Compound, Symmetry, Case, Theory, Remark, Mg 2p BE shift referenced to the magnesium-on-gallium defect with charge -1 [eV]
β-gallium(III) oxide, C2/m, "Mg at the Ga position adjacent to Si at the Ga position (Mg_Ga–Si_Ga), charge 0, on the Ga site with 6 O at 1.94 to 2.07 Å and the Ga site with 4 O at 1.84 to 1.87 Å, atom: Mg with 6 O at 2.00 to 2.12 Å, part of the defect", PBEsol ΔSCF on r²SCAN geometries, "such values missed their lab check, which had only other elements; the frozen core may make Mg's shifts 10 to 20% too large", 0.52